Calculated properties

cubic yttria (space group #206), Sc-for-Y substitution, Y site in a shell of 6 O, mean radius 2.28 Å, charge states +1 and 0 with net moments of 1 μB and 0 μB respectively / DD-r²SCAN (remark: the host itself traps this carrier about as well) / transition level above valence band (+1/0) 0.99 eV / transition level below conduction band (+1/0) 5.83 eV
beta-Ga2O3 (space group C2/m), Se on O's site, on the O site with 4 Ga neighbours at a mean 2.01 Å, net spin 0 μB at charge +6 and 1 μB at charge +5 / DD-r²SCAN (remark: it has rearranged away from the named sites; one charge is never the lowest (negative U); an unsure charge correction) / transition level above valence band (+6/+5) 1.95 eV / transition level below conduction band (+6/+5) 3.59 eV